Calculated properties

Q: What does DFT (r2SCAN) give for a-Ga₂O₃ with interstitial H (charge -1, as a hydroxyl whose O is bonded to Ga at 1.94 Å, with the next O 2.0 Å from H) (remark: a learned potential made the glass; this method's wavenumbers just missed their lab check)?
A: The harmonic O–H bond-stretching wavenumber is 3620 1/cm, the R_O-H is 0.971 Å and the net Bader charge of H is 0.59 e.

Task: estimate the DFT (r2SCAN) result for a-In₂O₃ with interstitial H (charge +1, as a hydroxyl whose O is bonded to In at 2.23 Å, In at 2.28 Å, In at 2.38 Å, In at 2.58 Å, with the next O 1.93 Å from H) (remark: a learned potential made the glass; this method's wavenumbers just missed their lab check).
Answer: harmonic O–H bond-stretching wavenumber 3624 1/cm, R_O-H 0.970 Å and net Bader charge of H 0.59 e

Q: What does DFT (r2SCAN) give for interstitial H in amorphous In-Ga oxide (In:Ga = 3:1) (charge -1, as a hydroxyl whose O is bonded to Ga at 2.03 Å, In at 2.29 Å, In at 2.32 Å, with the next O 2.4 Å from H) (remark: a learned potential made the glass; this method's wavenumbers just missed their lab check)?
A: The harmonic O–H bond-stretching wavenumber is 3724 1/cm, the R_O-H is 0.966 Å and the net Bader charge of H is 0.57 e.

Q: What does DFT (r2SCAN) give for H_i defect in amorphous In-Ga-Zn oxide, cation ratio In:Ga:Zn = 1:3:2 (q = -1, hydroxyl with O–Ga = 1.86 Å and O–Zn = 2.07 Å, next O at 2.82 Å from H) (remark: a learned potential made the glass; this method's wavenumbers just missed their lab check)?
A: The harmonic O–H bond-stretching wavenumber is 3701 1/cm, the R_O-H is 0.969 Å and the net Bader charge of H is 0.59 e.

Q: What does DFT (r2SCAN) give for hydrogen interstitial defect in a-Ga-Zn-O, Ga/Zn = 1/2 (charge -1, hydroxyl O bonded to Zn at 1.98 and 2.05 Å and Ga at 2.26 Å, next O at 1.43 Å from H) (remark: a learned potential made the glass; this method's wavenumbers just missed their lab check)?
A: The harmonic O–H bond-stretching wavenumber is 2424 1/cm, the R_O-H is 1.033 Å and the net Bader charge of H is 0.63 e.

Q: What does DFT (r2SCAN) give for H_i defect in amorphous In-Ga-Zn oxide, cation ratio In:Ga:Zn = 3:1:1 (q = +1, hydroxyl site: O coordinated by In (2.27 Å), In (2.28 Å), In (2.29 Å), next O 2.41 Å away from H) (remark: a learned potential made the glass; this method's wavenumbers just missed their lab check)?
A: The harmonic O–H bond-stretching wavenumber is 3726 1/cm, the R_O-H is 0.967 Å and the net Bader charge of H is 0.55 e.

Q: What does DFT (r2SCAN) give for interstitial H in amorphous InGaZnO4 of low density (4.75 g/cm³) (charge -1, as a hydroxyl whose O is bonded to Ga at 1.85 Å, In at 2.40 Å, In at 2.46 Å, with the next O 1.58 Å from H) (remark: a learned potential made the glass; this method's wavenumbers just missed their lab check)?
A: The harmonic O–H bond-stretching wavenumber is 2815 1/cm, the R_O-H is 1.009 Å and the net Bader charge of H is 0.62 e.

Task: estimate the DFT (r2SCAN) result for interstitial H in amorphous In-Ga-Zn oxide (In:Ga:Zn = 4:1:1) (charge +1, as a hydroxyl whose O is bonded to In at 2.20 Å, In at 2.21 Å, In at 2.38 Å, with the next O 2.47 Å from H) (remark: a learned potential made the glass; this method's wavenumbers just missed their lab check).
Answer: harmonic O–H bond-stretching wavenumber 3726 1/cm, R_O-H 0.967 Å and net Bader charge of H 0.57 e

Q: What does DFT (r2SCAN) give for H_i defect in amorphous In-Ga-Zn oxide, cation ratio In:Ga:Zn = 2:3:1 (net charge -1, hydroxide with Ga–O = 2.03 Å, Zn–O = 2.12 Å, In–O = 2.20 Å, shortest noncovalent H···O distance 1.54 Å) (remark: a learned potential made the glass; this method's wavenumbers just missed their lab check)?
A: The harmonic O–H bond-stretching wavenumber is 2832 1/cm, the R_O-H is 1.008 Å and the net Bader charge of H is 0.62 e.

Q: What does DFT (r2SCAN) give for interstitial H in amorphous In-Zn oxide (In:Zn = 1:1) (charge +1, as a hydroxyl whose O is bonded to Zn at 2.03 Å, In at 2.27 Å, In at 2.55 Å, with the next O 1.62 Å from H) (remark: a learned potential made the glass; this method's wavenumbers just missed their lab check)?
A: The harmonic O–H bond-stretching wavenumber is 3104 1/cm, the R_O-H is 0.993 Å and the net Bader charge of H is 0.61 e.

Task: estimate the DFT (r2SCAN) result for interstitial H in amorphous In-Ga-Zn oxide (In:Ga:Zn = 5:1:3) (charge +1, as a hydroxyl whose O is bonded to In at 2.12 Å, In at 2.25 Å, In at 2.44 Å, with the next O 1.46 Å from H) (remark: a learned potential made the glass; this method's wavenumbers just missed their lab check).
Answer: harmonic O–H bond-stretching wavenumber 2246 1/cm, R_O-H 1.042 Å and net Bader charge of H 0.62 e

Task: estimate the DFT (r2SCAN) result for interstitial H in amorphous In-Ga-Zn oxide (In:Ga:Zn = 2:1:2) (charge -1, as a hydroxyl whose O is bonded to Ga at 1.89 Å, Zn at 1.97 Å, with the next O 1.66 Å from H) (remark: a learned potential made the glass; this method's wavenumbers just missed their lab check).
Answer: harmonic O–H bond-stretching wavenumber 2932 1/cm, R_O-H 1.004 Å and net Bader charge of H 0.63 e